According to SevenNet-0 (machine-learned potential), monoclinic YScAl2N4 (space group No. 10) ((001)-plane biaxial strain: -1.5%, cell clamped out of plane) has an energy relative to the unstrained cell of 8.458 meV/atom and a mean in-plane stress, positive in tension of -8.534 GPa.
At the MACE-MPA-0 (machine-learned potential) level, orthorhombic sodium ferrate(V) (space group No. 31) ((001)-plane biaxial strain: +1.6%, cell clamped out of plane) shows an energy relative to the unstrained cell of 1.894 meV/atom and a mean in-plane stress, positive in tension of 1.375 GPa.